Calculated properties

substitutional Ru on Ti sites at the (113) twin boundary of C54-TiSi₂ (substituting on the most open Ti site, one solute atom per 0.72 nm², with a the shortest axis and c the longest) was studied in DFT-r2SCAN (remark: not checked against measurements), where its solute binding energy relative to a substitutional site in bulk TiSi₂, negative if bound equals -0.46 eV.